the CH₃CC + O → CH₂CC + OH reaction with all species adsorbed on Ru(0001) was studied in rev-vdW-DF2, where its breaking C-H bond distance at the TS equals 1.47 Å, its forming H-O bond distance at the TS equals 1.19 Å, its TS imaginary mode frequency with a frozen slab (absolute value) equals 1218 cm^-1, its net adsorbate charge at the transition state from Bader analysis equals -1.21 e and its ZPE correction to the forward barrier equals -0.13 eV.
Within rev-vdW-DF2, the conversion of CH* + O* to OH* + C* on the Ir(111) slab is found to have a breaking C-H bond distance at the TS of 1.33 Å, a forming H-O bond distance at the TS of 1.33 Å, a TS imaginary mode frequency with a frozen slab (absolute value) of 1604 cm^-1, a net adsorbate charge at the transition state from Bader analysis of -0.96 e and a ZPE correction to the forward barrier of -0.13 eV.
Within rev-vdW-DF2, CH₃CCCCH* dissociation to CH₂CCCCH* + H* at the (110) surface of molybdenum is found to have a breaking C-H bond distance at the TS of 1.58 Å, a TS imaginary mode frequency with a frozen slab (absolute value) of 1002 cm^-1, a net adsorbate charge at the transition state from Bader analysis of -2.07 e and a ZPE correction to the forward barrier of -0.16 eV.
Within rev-vdW-DF2, the reaction Rh(hfac)* → Rh(CF3C(O)CC(CF3)O)* + H* on Rh(111) (hfac: hexafluoroacetylacetonate) is found to have a breaking C-H bond distance at the TS of 1.60 Å, a TS imaginary mode frequency with a frozen slab (absolute value) of 859 cm^-1, a net adsorbate charge at the transition state from Bader analysis of -0.66 e and a ZPE correction to the forward barrier of -0.17 eV.
the reaction CH2CO* → CHCO* + H* on Ni(111) was studied in rev-vdW-DF2, where its breaking C-H bond distance at the TS equals 1.39 Å, its TS imaginary mode frequency with a frozen slab (absolute value) equals 615 cm^-1, its net adsorbate charge at the transition state from Bader analysis equals -0.70 e and its ZPE correction to the forward barrier equals -0.16 eV.
the reaction CH2CN* → CHCN* + H* on Cu(111) was studied in rev-vdW-DF2, where its breaking C-H bond distance at the TS equals 1.76 Å, its TS imaginary mode frequency with a frozen slab (absolute value) equals 1046 cm^-1, its net adsorbate charge at the transition state from Bader analysis equals -0.76 e and its ZPE correction to the forward barrier equals -0.20 eV.